First-principles data

Crystal, Space group, System, Theory, Remark, Result
CoRh2Au, "I-4m2, No. 119", -, SCAN, -, N(E) within ~0.2 eV of E_F 0.824 states/eV per atom; ⟨v_F⟩ 3.431 10⁵ m/s; spin polarization near the Fermi level -54.46 %; largest single-site spin moment (m_max) 2.234 μB
LaTiNi2Zn, "I-4m2, No. 119", -, GGA-PBEsol, -, N(E) within ~0.2 eV of E_F 1.172 states/eV per atom; G_Hill 15.49 GPa; polycrystalline Young's modulus (Hill) 44.34 GPa; elastic constant C11 124.9 GPa; elastic constant C12 104.5 GPa; elastic constant C13 90.68 GPa
TiMoNi2Zn2, "P-3m1, No. 164", -, HSEsol+SOC, -, N(E) within ~0.2 eV of E_F 0.196 states/eV per atom
La3CoSn, Pm-3m, -0.8% biaxial strain in the (111) plane, r2SCAN+rVV10, -, N(E) within ~0.2 eV of E_F 0.673 states/eV per atom
TiW4, "I4/m, No. 87", -, r2SCAN meta-GGA, -, N(E) within ~0.2 eV of E_F 0.557 states/eV per atom
B2 RhAl, Pm-3m, -1% uniaxial strain along [110], vdW-DF-cx, -, N(E) within ~0.2 eV of E_F 0.322 states/eV per atom; ⟨v_F⟩ 5.176 10⁵ m/s; energy relative to the unstrained structure 1.046 meV per atom; uniaxial stress σ (positive in tension) -2.476 GPa
Zr4GeSi, "I422, No. 97", -, DFT-LDA, -, N(E) within ~0.2 eV of E_F 0.517 states/eV per atom
V6IrGe, "Pm-3, No. 200", -, HISS, -, N(E) within ~0.2 eV of E_F 0.550 states/eV per atom
Sr2BeSb2, "Cmc21, No. 36", -, DFT-LDA, -, N(E) within ~0.2 eV of E_F 0.092 states/eV per atom
Ba2Ge3Si, "P-6m2, No. 187", -, r2SCAN meta-GGA, -, N(E) within ~0.2 eV of E_F 0.493 states/eV per atom; direction-averaged Drude plasma frequency 4.166 eV; Drude plasma frequency for light polarized in the basal plane 4.703 eV; unscreened plasma frequency along c 2.799 eV; orientationally averaged ρλ figure of merit 18.60 10⁻¹⁶ Ω m²; resistivity–mean free path product in the basal plane 15.06 10⁻¹⁶ Ω m²
PtAg2Cu3, "P-6m2, No. 187", -, HSE06 hybrid DFT, -, N(E) within ~0.2 eV of E_F 0.271 states/eV per atom; G_Hill 45.37 GPa; polycrystalline Young's modulus (Hill) 121.8 GPa; elastic constant C11 218.0 GPa; elastic constant C12 102.9 GPa; elastic constant C13 78.44 GPa
CaPdRhP2, "I-4m2, No. 119", -, r2SCAN+SOC, -, N(E) within ~0.2 eV of E_F 0.476 states/eV per atom
V2MoCr, Fm-3m, -, HSE06 hybrid DFT, -, N(E) within ~0.2 eV of E_F 0.650 states/eV per atom; ⟨v_F⟩ 6.310 10⁵ m/s
MoSi, P213, -, r2SCAN meta-GGA, -, N(E) within ~0.2 eV of E_F 0.632 states/eV per atom
BaSrPt, "I4mm, No. 107", at the lattice parameters of BaSrCu, r2SCAN meta-GGA, -, N(E) within ~0.2 eV of E_F 0.597 states/eV per atom; unscreened plasma frequency along c 2.438 eV
HfZrCTe, "P63mc, No. 186", -, r2SCAN meta-GGA, -, N(E) within ~0.2 eV of E_F 0.221 states/eV per atom
Fe2P-type Pt2Ge, -, -, optB88-vdW, -, N(E) within ~0.2 eV of E_F 0.231 states/eV per atom
Mo3TiC2Ge2, "P3m1, No. 156", -, vdW-DF2, doubtful, N(E) within ~0.2 eV of E_F 0.510 states/eV per atom
LaPdSi, "P-6m2, No. 187", uniaxial strain ε = +1.2% along [1-100], LDA (VWN), -, N(E) within ~0.2 eV of E_F 0.799 states/eV per atom; ⟨v_F⟩ 3.602 10⁵ m/s
Mn2FeIn, "F-43m, No. 216", -, HSE06 hybrid DFT, not the ground state, N(E) within ~0.2 eV of E_F 0.350 states/eV per atom; spin polarization near the Fermi level -42.24 %; G_Hill 35.83 GPa; polycrystalline Young's modulus (Hill) 92.96 GPa; elastic constant C11 88.39 GPa; elastic constant C12 70.31 GPa
TaAgGa, "P4/nmm, No. 129", at the lattice parameters of VAgGa, r2SCAN meta-GGA, -, N(E) within ~0.2 eV of E_F 0.505 states/eV per atom; direction-averaged Drude plasma frequency 4.589 eV; Drude plasma frequency for light polarized in the basal plane 5.359 eV; unscreened plasma frequency along c 2.397 eV; orientationally averaged ρλ figure of merit 12.79 10⁻¹⁶ Ω m²; resistivity–mean free path product in the basal plane 9.559 10⁻¹⁶ Ω m²
YTiN2, R-3m, on the lattice of YHfN2, MS-PBEl, -, N(E) within ~0.2 eV of E_F 0.367 states/eV per atom; ⟨v_F⟩ 5.229 10⁵ m/s
LaYCu2Al6, Amm2, on the lattice of LaYCu2In6, BLYP, -, N(E) within ~0.2 eV of E_F 0.316 states/eV per atom
Hf2Si, "I4/mcm, No. 140", -, r2SCAN+SOC, -, N(E) within ~0.2 eV of E_F 0.343 states/eV per atom